DFT results

Within DFT-r2SCAN, cubic InZnPtRh (space group F-43m) is found to have an on-site magnetic moment m_Rh of 0.12 μ_B and an on-site magnetic moment m_Pt of 0.04 μ_B.
Within r²SCAN+U, CoAlOsO6 (space group P-31c) is found to have an on-site magnetic moment m_Co of 2.62 μ_B and an on-site magnetic moment m_Os of -0.51 μ_B.
Within r²SCAN+rVV10, monoclinic Cu3CeRb2Te5 (space group C2/m) is found to have an on-site magnetic moment m_Ce of 0.92 μ_B.
cubic Fe12Mn17 (space group I-43m) was studied in DFT-r2SCAN, where its on-site magnetic moment m_Fe equals 2.54 μ_B.